Ti_3 cluster on a 1T-PtSe2 monolayer, lowest-energy configuration found, surface reaction allowed; r²SCAN+rVV10 (remark: an atom lies within the surface; it reacts with the surface, and a lower structure may well be missing); shortest Ti-Ti internuclear distance in the cluster 2.96 Å; shortest distance to a surface Se atom 2.41 Å; Bader charge transfer from the cluster to the support (positive when the cluster loses electrons) 4.81 e; ms of the cluster (Hirshfeld, net) 1.4 μB; E_adh, frozen free-cluster reference (positive = bound) 16.56 eV